Simulation summary

formula	symmetry	case	functional	cell volume per atom [A^3/atom]
orthorhombic Co₂PtSi₆	Immm	-1.5% biaxial strain in the (100) plane	GGA-PBEsol	13.3